First-principles data

Q: What does RPBE give for interstitial hafnium in Al-Hf compound Al3Hf (No. 139) (D022 structure) (remark: not checked against measurements; its lowest form is Hf on Al's site plus Al interstitial)?
A: The effective formation energy (stoichiometric crystal at 300 °C) is 1.87 eV and the binding energy (positive if they attract) (Hf on Al's site and Al interstitial) is 0.08 eV.